## MgBeTe2 [Pmn21]
r2SCAN+rVV10 results
Te rms displacement from equilibrium along a, ⟨u_a²⟩^(1/2), at 298 K: 0.109 Å
√⟨u_b²⟩ of Te at 298 K: 0.102 Å
r.m.s. amplitude of thermal vibration of Te along the c-axis at T = 298 K: 0.108 Å

## Ag1 Ga1 Mg1 Te3 [Cm]
r2SCAN+rVV10 results
Ga rms displacement from equilibrium along a, ⟨u_a²⟩^(1/2), at 298 K: 0.127 Å
√⟨u_b²⟩ of Ga at 298 K: 0.128 Å
r.m.s. amplitude of thermal vibration of Ga along the c-axis at T = 298 K: 0.127 Å
Te rms displacement from equilibrium along a, ⟨u_a²⟩^(1/2), at 298 K: 0.129 Å
√⟨u_b²⟩ of Te at 298 K: 0.136 Å
r.m.s. amplitude of thermal vibration of Te along the c-axis at T = 298 K: 0.127 Å

## Ag1 Al1 Ge1 S4 [I-4]
DFT-r2SCAN results
r.m.s. amplitude of thermal vibration of Ag along the c-axis at T = 298 K: 0.154 Å
rms thermal displacement of Ag atoms normal to the c axis at 298 K: 0.152 Å
r.m.s. amplitude of thermal vibration of Al along the c-axis at T = 298 K: 0.103 Å
rms thermal displacement of Al atoms normal to the c axis at 298 K: 0.099 Å
r.m.s. amplitude of thermal vibration of Ge along the c-axis at T = 298 K: 0.095 Å
rms thermal displacement of Ge atoms normal to the c axis at 298 K: 0.101 Å

## Bi1 Ga1 Se5 Sr2 [Cmc21]
r2SCAN+rVV10 results
Sr rms displacement from equilibrium along a, ⟨u_a²⟩^(1/2), at 298 K: 0.094 Å
√⟨u_b²⟩ of Sr at 298 K: 0.130 Å
r.m.s. amplitude of thermal vibration of Sr along the c-axis at T = 298 K: 0.119 Å
Bi rms displacement from equilibrium along a, ⟨u_a²⟩^(1/2), at 298 K: 0.092 Å
√⟨u_b²⟩ of Bi at 298 K: 0.107 Å
r.m.s. amplitude of thermal vibration of Bi along the c-axis at T = 298 K: 0.109 Å

## Cu2 Se1 Sn1 Te3 Zn1 [Cm]
r2SCAN+rVV10 results
Se rms displacement from equilibrium along a, ⟨u_a²⟩^(1/2), at 298 K: 0.104 Å
√⟨u_b²⟩ of Se at 298 K: 0.110 Å
r.m.s. amplitude of thermal vibration of Se along the c-axis at T = 298 K: 0.103 Å

## Ga1 Sc1 Se5 Sr2 [Cmc21]
r2SCAN+rVV10 results
Sr rms displacement from equilibrium along a, ⟨u_a²⟩^(1/2), at 298 K: 0.090 Å
√⟨u_b²⟩ of Sr at 298 K: 0.118 Å
r.m.s. amplitude of thermal vibration of Sr along the c-axis at T = 298 K: 0.114 Å
Sc rms displacement from equilibrium along a, ⟨u_a²⟩^(1/2), at 298 K: 0.090 Å
√⟨u_b²⟩ of Sc at 298 K: 0.099 Å
r.m.s. amplitude of thermal vibration of Sc along the c-axis at T = 298 K: 0.098 Å

## KTlHgSnTe4 [I222]
r2SCAN+rVV10 results
K rms displacement from equilibrium along a, ⟨u_a²⟩^(1/2), at 298 K: 0.150 Å
√⟨u_b²⟩ of K at 298 K: 0.166 Å
r.m.s. amplitude of thermal vibration of K along the c-axis at T = 298 K: 0.145 Å
Tl rms displacement from equilibrium along a, ⟨u_a²⟩^(1/2), at 298 K: 0.153 Å
√⟨u_b²⟩ of Tl at 298 K: 0.183 Å
r.m.s. amplitude of thermal vibration of Tl along the c-axis at T = 298 K: 0.252 Å

## ferroelectric rubidium dihydrogen phosphate
DFT-r2SCAN results
P rms displacement from equilibrium along a, ⟨u_a²⟩^(1/2), at 298 K: 0.122 Å
√⟨u_b²⟩ of P at 298 K: 0.120 Å
r.m.s. amplitude of thermal vibration of P along the c-axis at T = 298 K: 0.118 Å
O rms displacement from equilibrium along a, ⟨u_a²⟩^(1/2), at 298 K: 0.141 Å
√⟨u_b²⟩ of O at 298 K: 0.140 Å
r.m.s. amplitude of thermal vibration of O along the c-axis at T = 298 K: 0.148 Å

## Cd1 Cu2 S2 Se2 Sn1 [Fmm2]
DFT-r2SCAN results
S rms displacement from equilibrium along a, ⟨u_a²⟩^(1/2), at 298 K: 0.108 Å
√⟨u_b²⟩ of S at 298 K: 0.104 Å
r.m.s. amplitude of thermal vibration of S along the c-axis at T = 298 K: 0.105 Å

## As2 O1 Se1 Sr5 [Cmc21]
r2SCAN+rVV10 results
Sr rms displacement from equilibrium along a, ⟨u_a²⟩^(1/2), at 298 K: 0.101 Å
√⟨u_b²⟩ of Sr at 298 K: 0.111 Å
r.m.s. amplitude of thermal vibration of Sr along the c-axis at T = 298 K: 0.116 Å
As rms displacement from equilibrium along a, ⟨u_a²⟩^(1/2), at 298 K: 0.094 Å
√⟨u_b²⟩ of As at 298 K: 0.109 Å
r.m.s. amplitude of thermal vibration of As along the c-axis at T = 298 K: 0.109 Å

## Ag1 F6 Mn1 [P-1]
r2SCAN+U results
Ag rms displacement from equilibrium along a, ⟨u_a²⟩^(1/2), at 298 K: 0.115 Å
√⟨u_b²⟩ of Ag at 298 K: 0.120 Å
r.m.s. amplitude of thermal vibration of Ag along the c-axis at T = 298 K: 0.107 Å
Mn rms displacement from equilibrium along a, ⟨u_a²⟩^(1/2), at 298 K: 0.106 Å
√⟨u_b²⟩ of Mn at 298 K: 0.115 Å
r.m.s. amplitude of thermal vibration of Mn along the c-axis at T = 298 K: 0.099 Å

## O7 Te1 Th1 W1 [P21/c]
DFT-r2SCAN results
Te rms displacement from equilibrium along a, ⟨u_a²⟩^(1/2), at 298 K: 0.088 Å
√⟨u_b²⟩ of Te at 298 K: 0.073 Å
r.m.s. amplitude of thermal vibration of Te along the c-axis at T = 298 K: 0.066 Å
O rms displacement from equilibrium along a, ⟨u_a²⟩^(1/2), at 298 K: 0.099 Å
√⟨u_b²⟩ of O at 298 K: 0.096 Å
r.m.s. amplitude of thermal vibration of O along the c-axis at T = 298 K: 0.099 Å

## Ga1 In1 S2 Se2 Zn1 [C2]
DFT-r2SCAN results
Ga rms displacement from equilibrium along a, ⟨u_a²⟩^(1/2), at 298 K: 0.107 Å
√⟨u_b²⟩ of Ga at 298 K: 0.096 Å
r.m.s. amplitude of thermal vibration of Ga along the c-axis at T = 298 K: 0.110 Å
Se rms displacement from equilibrium along a, ⟨u_a²⟩^(1/2), at 298 K: 0.108 Å
√⟨u_b²⟩ of Se at 298 K: 0.106 Å
r.m.s. amplitude of thermal vibration of Se along the c-axis at T = 298 K: 0.106 Å

## bismuth(III) selenide [P21/m]
r2SCAN+rVV10 results
Bi rms displacement from equilibrium along a, ⟨u_a²⟩^(1/2), at 298 K: 0.131 Å
√⟨u_b²⟩ of Bi at 298 K: 0.102 Å
r.m.s. amplitude of thermal vibration of Bi along the c-axis at T = 298 K: 0.123 Å
Se rms displacement from equilibrium along a, ⟨u_a²⟩^(1/2), at 298 K: 0.117 Å
√⟨u_b²⟩ of Se at 298 K: 0.105 Å
r.m.s. amplitude of thermal vibration of Se along the c-axis at T = 298 K: 0.119 Å

## As1 Cd1 P1 Si1 [I212121]
DFT-r2SCAN results
Cd rms displacement from equilibrium along a, ⟨u_a²⟩^(1/2), at 298 K: 0.112 Å
√⟨u_b²⟩ of Cd at 298 K: 0.110 Å
r.m.s. amplitude of thermal vibration of Cd along the c-axis at T = 298 K: 0.121 Å
Si rms displacement from equilibrium along a, ⟨u_a²⟩^(1/2), at 298 K: 0.085 Å
√⟨u_b²⟩ of Si at 298 K: 0.085 Å
r.m.s. amplitude of thermal vibration of Si along the c-axis at T = 298 K: 0.083 Å

## Cu2 Ge1 S2 Te2 Zn1 [C2]
DFT-r2SCAN results
Cu rms displacement from equilibrium along a, ⟨u_a²⟩^(1/2), at 298 K: 0.120 Å
√⟨u_b²⟩ of Cu at 298 K: 0.125 Å
r.m.s. amplitude of thermal vibration of Cu along the c-axis at T = 298 K: 0.123 Å
Zn rms displacement from equilibrium along a, ⟨u_a²⟩^(1/2), at 298 K: 0.114 Å
√⟨u_b²⟩ of Zn at 298 K: 0.112 Å
r.m.s. amplitude of thermal vibration of Zn along the c-axis at T = 298 K: 0.111 Å

## Cu2 Ge1 S3 Te1 Zn1 [Cm]
DFT-r2SCAN results
S rms displacement from equilibrium along a, ⟨u_a²⟩^(1/2), at 298 K: 0.093 Å
√⟨u_b²⟩ of S at 298 K: 0.094 Å
r.m.s. amplitude of thermal vibration of S along the c-axis at T = 298 K: 0.092 Å

## As3 N1 Sn2 Zn2 [C2]
DFT-r2SCAN results
Zn rms displacement from equilibrium along a, ⟨u_a²⟩^(1/2), at 298 K: 0.107 Å
√⟨u_b²⟩ of Zn at 298 K: 0.102 Å
r.m.s. amplitude of thermal vibration of Zn along the c-axis at T = 298 K: 0.105 Å
Sn rms displacement from equilibrium along a, ⟨u_a²⟩^(1/2), at 298 K: 0.084 Å
√⟨u_b²⟩ of Sn at 298 K: 0.089 Å
r.m.s. amplitude of thermal vibration of Sn along the c-axis at T = 298 K: 0.089 Å

## Ba1 Fe2 O8 P2 [P1]
r2SCAN+U results
P rms displacement from equilibrium along a, ⟨u_a²⟩^(1/2), at 298 K: 0.065 Å
√⟨u_b²⟩ of P at 298 K: 0.065 Å
r.m.s. amplitude of thermal vibration of P along the c-axis at T = 298 K: 0.076 Å
O rms displacement from equilibrium along a, ⟨u_a²⟩^(1/2), at 298 K: 0.086 Å
√⟨u_b²⟩ of O at 298 K: 0.085 Å
r.m.s. amplitude of thermal vibration of O along the c-axis at T = 298 K: 0.097 Å

## As1 Cd1 P1 Sn1 [I212121]
r2SCAN+rVV10 results
As rms displacement from equilibrium along a, ⟨u_a²⟩^(1/2), at 298 K: 0.105 Å
√⟨u_b²⟩ of As at 298 K: 0.106 Å
r.m.s. amplitude of thermal vibration of As along the c-axis at T = 298 K: 0.105 Å
P rms displacement from equilibrium along a, ⟨u_a²⟩^(1/2), at 298 K: 0.103 Å
√⟨u_b²⟩ of P at 298 K: 0.101 Å
r.m.s. amplitude of thermal vibration of P along the c-axis at T = 298 K: 0.106 Å

## cobalt(III) phosphate [Pna21]
r2SCAN+U results
Co rms displacement from equilibrium along a, ⟨u_a²⟩^(1/2), at 298 K: 0.120 Å
√⟨u_b²⟩ of Co at 298 K: 0.121 Å
r.m.s. amplitude of thermal vibration of Co along the c-axis at T = 298 K: 0.133 Å
P rms displacement from equilibrium along a, ⟨u_a²⟩^(1/2), at 298 K: 0.118 Å
√⟨u_b²⟩ of P at 298 K: 0.117 Å
r.m.s. amplitude of thermal vibration of P along the c-axis at T = 298 K: 0.123 Å

## berthierite (FeSb2S4)
DFT-r2SCAN results
S rms displacement from equilibrium along a, ⟨u_a²⟩^(1/2), at 298 K: 0.111 Å
√⟨u_b²⟩ of S at 298 K: 0.097 Å
r.m.s. amplitude of thermal vibration of S along the c-axis at T = 298 K: 0.118 Å

## Al1 As1 In2 Se3 [Cm]
r2SCAN+rVV10 results
As rms displacement from equilibrium along a, ⟨u_a²⟩^(1/2), at 298 K: 0.106 Å
√⟨u_b²⟩ of As at 298 K: 0.101 Å
r.m.s. amplitude of thermal vibration of As along the c-axis at T = 298 K: 0.103 Å
Se rms displacement from equilibrium along a, ⟨u_a²⟩^(1/2), at 298 K: 0.116 Å
√⟨u_b²⟩ of Se at 298 K: 0.134 Å
r.m.s. amplitude of thermal vibration of Se along the c-axis at T = 298 K: 0.115 Å

## Cu2ZnSiTeSe3 [Cm]
DFT-r2SCAN results
Se rms displacement from equilibrium along a, ⟨u_a²⟩^(1/2), at 298 K: 0.097 Å
√⟨u_b²⟩ of Se at 298 K: 0.096 Å
r.m.s. amplitude of thermal vibration of Se along the c-axis at T = 298 K: 0.094 Å